Calculated properties

| Formula | Space group | Method | ΔEf [eV/atom] |
|---|---|---|---|
| BiMg₄Sb₃Sr₂ | Amm2, #38 | PBEsol+D3(BJ) | -0.65 |